{"compound": "Ruddlesden–Popper Sr3Ti2O7", "system": "-1% biaxial strain in the (001) plane", "method": "PET-OMAD-S (machine-learned potential)", "strain-induced change in total energy [meV per atom]": 2.417, "average in-plane stress (σ_xx + σ_yy)/2 (tensile > 0) [GPa]": -3.113}
{"compound": "Sc5InAlN7", "space_group": "Cm, no. 8", "system": "-2.4% biaxial strain in the (001) plane, other dimensions held", "method": "PET-OMat-S (machine-learned potential)", "strain-induced change in total energy [meV per atom]": 20.93, "average in-plane stress (σ_xx + σ_yy)/2 (tensile > 0) [GPa]": -12.99}
{"compound": "monoclinic dilithium sulfate", "system": "-2% uniaxial strain along [010]", "method": "GGA-PBE", "strain-induced change in total energy [meV per atom]": 1.046, "axial stress under uniaxial loading (tensile positive) [GPa]": -1.135}
{"compound": "LuGaO3", "space_group": "P3m1, no. 156", "system": "-2.4% biaxial strain in the (0001) plane", "method": "RPBE+D3", "strain-induced change in total energy [meV per atom]": 14.00, "average in-plane stress (σ_xx + σ_yy)/2 (tensile > 0) [GPa]": -7.319}
{"compound": "SnGeSTe", "space_group": "R3m, no. 160", "system": "-3.6% biaxial strain in the (0001) plane, other dimensions held", "method": "GGA-PBEsol", "remark": "doubtful", "strain-induced change in total energy [meV per atom]": 27.88}
{"compound": "Ag2CO3", "space_group": "P21/m", "system": "+1.5% biaxial strain in the (100) plane", "method": "GGA-PBEsol", "strain-induced change in total energy [meV per atom]": 1.976, "average in-plane stress (σ_xx + σ_yy)/2 (tensile > 0) [GPa]": 1.679}
{"compound": "Sn3Ge7", "space_group": "R3m", "system": "+2.25% biaxial strain in the (0001) plane", "method": "PET-OMat-S (machine-learned potential)", "strain-induced change in total energy [meV per atom]": 8.341, "average in-plane stress (σ_xx + σ_yy)/2 (tensile > 0) [GPa]": 2.101}
{"compound": "AlB5N6", "space_group": "P-62m, no. 189", "system": "-3% uniaxial strain along [1-100]", "method": "GFN1-xTB (tight binding)", "strain-induced change in total energy [meV per atom]": 16.43, "axial stress under uniaxial loading (tensile positive) [GPa]": -17.26}
{"compound": "ordered Sc0.25In0.75N", "space_group": "P3m1, no. 156", "system": "+0.8% biaxial strain in the (0001) plane", "method": "GGA-PBEsol", "strain-induced change in total energy [meV per atom]": 1.271, "average in-plane stress (σ_xx + σ_yy)/2 (tensile > 0) [GPa]": 1.866}
{"compound": "ordered Sc0.8In0.2N", "space_group": "R-3m, no. 166", "system": "+0.75% biaxial strain in the (0001) plane", "method": "PET-OMAD-S (machine-learned potential)", "strain-induced change in total energy [meV per atom]": 1.823, "average in-plane stress (σ_xx + σ_yy)/2 (tensile > 0) [GPa]": 3.371}
{"compound": "GaTe", "system": "sheet, +2% biaxial strain in its plane", "method": "SevenNet-0+D3(BJ) (machine-learned potential)", "strain-induced change in total energy [meV per atom]": 5.956, "average in-plane stress σ_2D (+ tensile, − compressive) [N/m]": 1.267}
{"compound": "HfO2", "space_group": "P42/nmc", "system": "-1.2% uniaxial strain along [001]", "method": "AM05", "strain-induced change in total energy [meV per atom]": 1.668, "axial stress under uniaxial loading (tensile positive) [GPa]": -3.949}